Computed values

[r2SCAN] Nb₂Mo₂C₃ (R3̄m), superlattice, 2/2 stacking: volume = 12.0 Å³/atom